Calculated properties

| compound | system | theory | remark | result |
|---|---|---|---|---|
| bare TiN(100) | bis(ethylcyclopentadienyl)ruthenium adsorbed on a full inhibitor layer of 1,2-ethanedithiol (bound by ethanedithiol → C2H5S2* + ½ H2; 3.4 per nm²), less one molecule per cell,, 1.78 nm² cell | r²SCAN+rVV10 | not checked against measurements; the reference layer relaxed to a lower form | molecular adsorption energy (negative if bound) -1.25 eV |
| Ru (0001), bare | reaction Hf(NMe2)4 → C8H23HfN4* + H* (by C-H scission; Hf(NMe2)4 = tetrakis(dimethylamido)hafnium) at a full inhibitor layer of phenol (bound by phenol → C6H5O* + ½ H2; 2.5 per nm²), less one molecule per cell,, surface cell area 1.57 nm² | rev-vdW-DF2//r²SCAN+rVV10 | not checked against measurements | reaction energy (from the separated reactants to the adsorbed products) -0.96 eV |
| Si0.5Ge0.5(100)-(2×1), with one H on each dimer atom | reaction Ge-H* + MoOCl4 → Ge-MoOCl3* + HCl, 1.22 nm² cell | HSE06-D3(BJ)//r²SCAN+rVV10 | r2SCAN+rVV10 missed its lab check on barriers; its electronic state is in doubt; one random arrangement of the alloy | transition-state energy (relative to the separated reactants) -0.07 eV |
| W (110), bare | MoOCl4 adsorbed on a full inhibitor layer of aniline (bound by aniline → C6H6N* + ½ H2; 2.7 per nm²), surface cell area 1.48 nm² | r²SCAN+rVV10 | not checked against measurements; the inhibitors move aside, over an unknown barrier | molecular adsorption energy (negative if bound) -3.51 eV |
| hydroxylated wurtzite ZnO(0001) (5.6 bridging OH/nm²) | reaction [C4H9S]* + Ru(EtCp)2 → EtCp* + [C4H9S]Ru(EtCp) (Ru(EtCp)2 = bis(ethylcyclopentadienyl)ruthenium) at a full inhibitor layer of butanethiol (bound by BuSH + OH* → C4H9S* + H2O; 5.5 per nm²), 1.44 nm² surface unit cell, gas-phase pressure of 10 Pa | transition-state theory on optB88-vdW//r²SCAN+rVV10 | not checked against measurements; from a constrained structure, not a true saddle; the polar slab has an unscreened field; with estimated vibrations | Arrhenius activation energy of the reaction from the adsorbed state (250 °C) 8.84 eV; log10 of the rate constant of the reaction from the adsorbed state in s⁻¹ (250 °C) -71.5; log10 of the reaction probability per collision (250 °C) -84.5 |
| Pt (111), bare | reaction Hf(NMe2)4 → Hf(NMe2)3* + NMe2* (Hf(NMe2)4 = tetrakis(dimethylamido)hafnium) at a full inhibitor layer of butylphosphonic acid (bound by BuPO3H2 → PC4H10O3* + ½ H2; 4.8 per nm²), less one molecule per cell,, 1.67 nm² surface unit cell, gas-phase pressure of 10 Pa | transition-state theory on optB88-vdW//r²SCAN+rVV10 | not checked against measurements; a surface atom is drawn up, over an unknown barrier; from a constrained structure, not a true saddle; the final products' energy is unknown; the reference layer relaxed to a lower form; with estimated vibrations | log10 of the net rate per site in s⁻¹, ignoring competing reactions (150 °C) -38.6; log10 of the net rate per site in s⁻¹, ignoring competing reactions (250 °C) -32.5; log10 of the net rate per site in s⁻¹, ignoring competing reactions (350 °C) -28.5 |
| SiO2 (amorphous, dried, strained exposed Si, 1.4 free OH/nm²) | reaction HfCl4 → HfCl3* + Cl*, 1.45 nm² surface unit cell, gas-phase pressure of 10 Pa | transition-state theory on ωB97M-V//r²SCAN+rVV10 | r2SCAN+rVV10 missed its lab check on sticking probabilities; one patch of a glass that a learned potential made; other bonds change too; the slab has a lower form; with estimated vibrations | log10 of the net rate per site in s⁻¹, ignoring competing reactions (150 °C) -2.1; log10 of the net rate per site in s⁻¹, ignoring competing reactions (250 °C) 0.7; log10 of the net rate per site in s⁻¹, ignoring competing reactions (350 °C) 1.5; log10 of the net rate per site in s⁻¹, ignoring competing reactions (450 °C) 1.3 |
| Cu (110), bare | reaction HfCl4 → HfCl3* + Cl* at a full inhibitor layer of aniline (bound by aniline → C6H6N* + ½ H2; 3.7 per nm²), 1.08 nm² surface unit cell, gas-phase pressure of 10 Pa | transition-state theory on r²SCAN+rVV10 | not checked against measurements; from a constrained structure, not a true saddle; the inhibitors move aside, over an unknown barrier; the product can fall back, so it assumes a further step that takes 1 s; with estimated vibrations | log10 of the net rate per site in s⁻¹, ignoring competing reactions (150 °C) -6.2; log10 of the net rate per site in s⁻¹, ignoring competing reactions (250 °C) -7.4; log10 of the net rate per site in s⁻¹, ignoring competing reactions (350 °C) -8.2 |
| bare a-HfO2 | (cyclopentadienyl)tris(dimethylamido)hafnium adsorbed, surface cell area 1.19 nm² | transition-state theory on optB88-vdW//r²SCAN+rVV10 | not checked against measurements; crowded by its periodic images; one patch of a glass that a learned potential made | Arrhenius activation energy of molecular desorption (250 °C) 2.74 eV; log10 of the rate constant of molecular desorption in s⁻¹ (150 °C) -8.9; log10 of the rate constant of molecular desorption in s⁻¹ (250 °C) -2.6; log10 of the rate constant of molecular desorption in s⁻¹ (350 °C) 1.6; log10 of the rate constant of molecular desorption in s⁻¹ (450 °C) 4.6 |
| a-Al2O3 (7.2 OH/nm²) | reaction O-H* + Ru(C6H6)(chd) → O-Ru(C6H6)(chd·H)* (Ru(C6H6)(chd) = (benzene)(1,3-cyclohexadiene)ruthenium), surface cell area 1.11 nm² | ωB97M-V//r²SCAN+rVV10 | not checked against measurements; one patch of a glass that a learned potential made; other bonds change too; the slab has a lower form | reaction energy (from the separated reactants to the adsorbed products, with the surface annealed) -1.22 eV |
| native oxide of Co metal (wurtzite CoO(0001) model, 5.7 bridging OH groups per nm²) | reaction Ru(PhEt)(Et-chd) → C16H21Ru* + H* (by C-H scission, and then H2O leaves to the gas, taking the surface's OH with it; Ru(PhEt)(Et-chd) = (1-ethyl-1,4-cyclohexadiene)(ethylbenzene)ruthenium), surface cell area 1.40 nm² | r²SCAN+rVV10 | this method missed its lab check on barriers; a lower path may exist | transition-state energy (relative to the separated reactants) 0.22 eV |
| Co (0001), bare | reaction Co(CO)3(NO) → Co(CO)3* + NO*, surface cell area 0.84 nm² | r²SCAN+rVV10 | - | Co-N distance at the transition state (a bond that the reaction breaks) 2.57 Å; lower bound on the transition state's imaginary frequency 117 cm-1 |
| (0001) facet of hexagonal La2O3 bearing 10.0 hydroxyl (OH) groups per square nanometer | reaction HfCl4 → HfCl3* + Cl* at a full inhibitor layer of butanethiol (bound by BuSH + OH* → C4H9S* + H2O; 5.8 per nm²), 1.20 nm² surface unit cell, gas-phase pressure of 10 Pa | transition-state theory on ωB97M-V//r²SCAN+rVV10 | not checked against measurements; an unconfirmed saddle; the inhibitors move aside, over an unknown barrier; the slab has a lower form; the surface has many forms, and lower ones may exist; with estimated vibrations | log10 of the rate constant of the reaction from the adsorbed state in s⁻¹ (250 °C) -7.8 |
| Ir (111), bare | reaction MoO2Cl2 → MoO2Cl* + Cl* at a full inhibitor layer of butanethiol (bound by BuSH → C4H9S* + ½ H2; 5.7 per nm²), less one molecule per cell,, surface cell area 1.59 nm² | rev-vdW-DF2//r²SCAN+rVV10 | not checked against measurements; from a constrained structure, not a true saddle; the top may be a constrained point on the way into the layer | transition-state energy (relative to the separated reactants) -0.26 eV; shift of the transition-state energy by the inhibitor (inhibited less uninhibited surface, each at its best site) 1.56 eV |
| amorphous WO3 with an OH density of 4.1 nm⁻², as a model of native W oxide | tetrakis(dimethylamido)hafnium adsorbed on a full inhibitor layer of butylphosphonic acid (bound by BuPO3H2 + OH* → PC4H10O3* + H2O; 1.4 per nm²), less one molecule per cell,, 1.46 nm² surface unit cell, gas-phase pressure of 10 Pa | transition-state theory on HSE06-D3(BJ)//r²SCAN+rVV10 | not checked against measurements; one patch of a glass that a learned potential made; with estimated vibrations | log10 of the equilibrium fractional coverage by the intact molecule, ignoring reactions (250 °C) -7.4 |
| bare C54-TiSi2(001) | (cyclopentadienyl)trimethoxohafnium adsorbed, 1.57 nm² cell | transition-state theory on rev-vdW-DF2//r²SCAN+rVV10 | not checked against measurements; the slab has a lower form | Arrhenius activation energy of molecular desorption (250 °C) 3.19 eV; log10 of the rate constant of molecular desorption in s⁻¹ (150 °C) -15.5; log10 of the rate constant of molecular desorption in s⁻¹ (250 °C) -8.3; log10 of the rate constant of molecular desorption in s⁻¹ (350 °C) -3.3; log10 of the rate constant of molecular desorption in s⁻¹ (450 °C) 0.2 |
| bare cubic TaN(100), distorted | ethanol adsorbed, 1.54 nm² cell | r²SCAN+rVV10 | a structure isn't fully relaxed; the ideal slab's distortion is peculiar to this cell | shortest distance from the molecule's O to the surface's Ta 2.23 Å; shortest distance from the molecule's H to the surface's N 2.07 Å; net Bader charge of the adsorbed molecule -0.02 e |
| amorphous Si3N4 with 4.3 NH2 and 4.3 NH per nm² | tricarbonyl(trimethylenemethane)ruthenium adsorbed on a full inhibitor layer of 1,2-ethanedithiol (bound by ethanedithiol + NH2* → C2H5S2* + NH3; 3.4 per nm²), 1.16 nm² cell, gas at 10 Pa | transition-state theory on r²SCAN+rVV10 | not checked against measurements; one patch of a glass that a learned potential made; the reference layer relaxed to a lower form; the slab has a lower form; with estimated vibrations | log10 of the equilibrium fractional coverage by the intact molecule, ignoring reactions (250 °C) -9.4 |
| H-passivated Ge(100)-2×1 with each dimer atom bonded to one H | tetrakis(dimethylamido)hafnium adsorbed, surface cell area 1.28 nm² | ωB97M-V//r²SCAN+rVV10 | not checked against measurements | molecular adsorption energy (negative if bound) -0.81 eV |
| O-Mo(NtBu)2(NMe2)* on amorphous TiO2 (4.1 OH nm⁻²) formed from (tBuN)2(NMe2)2Mo and O-H* by HNMe2 elimination | reaction Mo(NtBu)2(NMe2)* + H2 → MoH(NtBu)(NHtBu)(NMe2)* (with further changes of bonds), 1.46 nm² surface unit cell, gas-phase pressure of 10 Pa | transition-state theory on ωB97M-V//r²SCAN+rVV10 | not checked against measurements; one patch of a glass that a learned potential made; other bonds change too; the precursor's own reaction is doubtful; the product can fall back, so it assumes a further step that takes 1 s; with estimated vibrations | log10 of the net rate per site in s⁻¹, ignoring competing reactions (150 °C) -2.3; log10 of the net rate per site in s⁻¹, ignoring competing reactions (250 °C) -1.4; log10 of the net rate per site in s⁻¹, ignoring competing reactions (350 °C) -1.8; log10 of the net rate per site in s⁻¹, ignoring competing reactions (450 °C) -3.2 |
| bare Ru(0001) vs. amorphous Si3N4, NH2 and NH densities 4.3 and 4.3 nm⁻² | initial uptake of bis(2,4-dimethylpentadienyl)ruthenium with no inhibitor, precursor pressure of 10 Pa | transition-state theory on optB88-vdW//r²SCAN+rVV10 (no better than guessing on published processes) | r2SCAN+rVV10 missed its lab check on sticking probabilities; first steps on ideal surfaces, not a film's selectivity; one patch of a glass that a learned potential made; the slab has a lower form; this approach missed its lab check on selectivity; uptake on Ru(0001) may be too high; uptake on Si3N4 may be too high | log10 of the uptake rate on Ru(0001) over that on Si3N4 (150 °C) 6.8; log10 of the uptake rate on Ru(0001) over that on Si3N4 (250 °C) 6.7; log10 of the uptake rate on Ru(0001) over that on Si3N4 (350 °C) 6.5 |
| Si(100)(2×1) saturated with one NH2/H pair per dimer (all NH2 on one side of the row) | reaction Si-H* + MoCl5 → Si-Cl* + MoHCl4, surface cell area 1.18 nm² | HSE06-D3(BJ)//r²SCAN+rVV10 | r2SCAN+rVV10 missed its lab check on barriers; its electronic state is in doubt | transition-state energy (relative to the separated reactants) -0.70 eV |
| bare Mo(110) | reaction MoO2Cl2 → MoO2Cl* + Cl* at a full inhibitor layer of pyridine (bound by pyridine → C5H4N* + ½ H2; 4.6 per nm²), 1.54 nm² cell, gas at 10 Pa | transition-state theory on optB88-vdW//r²SCAN+rVV10 | not checked against measurements; the adsorbed precursor is ionized, so this holds only at about one per cell; with estimated vibrations | log10 of the rate constant of the reaction from the adsorbed state in s⁻¹ (400 °C) 4.1 |
| native-oxide model for ruthenium consisting of a disordered RuO2 layer on Ru(0001) with 3.8 OH per square nanometre | reaction O-H* + Hf(NMe2)4 → O-Hf(NMe2)3* + HNMe2 (Hf(NMe2)4 = tetrakis(dimethylamido)hafnium) at a full inhibitor layer of acetylacetone (enol) (bound by Hacac + OH* → C5H7O2* + H2O; 2.5 per nm²), 1.57 nm² surface unit cell, gas-phase pressure of 10 Pa | transition-state theory on optB88-vdW//r²SCAN+rVV10 | not checked against measurements; an upper limit; its electronic state is in doubt; one patch of a glass that a learned potential made; with estimated vibrations | Arrhenius activation energy of the reaction from the adsorbed state (250 °C) 0.45 eV; log10 of the rate constant of the reaction from the adsorbed state in s⁻¹ (250 °C) 8.8; log10 of the reverse rate constant in s⁻¹ (250 °C) 12.6; log10 of the reaction probability per collision (250 °C) 0.0 |
| hydroxylated m-ZrO2(-111) slab carrying 4.5 bridging OH per nm² | reaction O-H* + MoO2(acac)2 → O-MoO(OH)(acac)2* (MoO2(acac)2 = bis(acetylacetonato)dioxomolybdenum), surface cell area 1.33 nm² | rev-vdW-DF2//r²SCAN+rVV10 | r2SCAN+rVV10 missed its lab check on barriers; crowded by its periodic images | transition-state energy (relative to the separated reactants) -0.39 eV |
| amorphous Ta2O5 with 4.7 OH/nm² after CpRu(CO)2Et reacts as O-H* + RuCpEt(CO)2 → O-Ru(C5H5)(CO)2* + C2H6 | reaction Ru(C5H5)(CO)2* + H2 → RuH(CO)2* + CpH, 1.27 nm² surface unit cell, gas-phase pressure of 10 Pa | transition-state theory on ωB97M-V//r²SCAN+rVV10 | not checked against measurements; a higher saddle may lie on the way; one patch of a glass that a learned potential made; the slab has a lower form | log10 of the rate constant of the reaction from the adsorbed state in s⁻¹ (250 °C) -2.4 |
| a-Si2N2O with mixed termination (1.7 NH2 + 3.4 OH + 3.4 NH per nm²) | reaction O-H* + MoCl5 → O-MoCl4* + HCl, 1.18 nm² surface unit cell, gas-phase pressure of 10 Pa | transition-state theory on HSE06-D3(BJ)//r²SCAN+rVV10 | r2SCAN+rVV10 missed its lab check on sticking probabilities; includes a surface proton's move; its edge-sharing tetrahedra may be unusually reactive; one patch of a glass that a learned potential made; the products lie above the transition state; the saddle may be that of another motion; the slab has a lower form | log10 of the net rate per site in s⁻¹, ignoring competing reactions (150 °C) 1.6; log10 of the net rate per site in s⁻¹, ignoring competing reactions (250 °C) 3.8; log10 of the net rate per site in s⁻¹, ignoring competing reactions (350 °C) 4.1; log10 of the net rate per site in s⁻¹, ignoring competing reactions (450 °C) 4.1 |